Computed values

Calculations on Li₃LaAg₄ (space group #166) with PET-OMAD-S (machine-learned potential) yield a lowest optical phonon at the zone centre (negative if imaginary) of 49.01 cm⁻¹.
With r²SCAN+rVV10, we obtain for NbMn₂Te₆ (space group #12) (+0.8% biaxial strain in the (010) plane) a density of states within about 0.2 eV of the Fermi level of 0.595 states/eV per atom, a spin polarisation near the Fermi level of 5.69 % and a largest spin moment on one atom of 3.375 μB.